Calculated properties

Within r2SCAN meta-GGA, CuCrTeO6 (space group P42nm) is found to have a states at Fermi level with spin-orbit coupling of 0.36 per eV per atom.